First-principles data

## DyCrO₄ (I4₁22)
r2SCAN+U and HSE06 results
largest ωLO among the polar modes: 948 cm⁻¹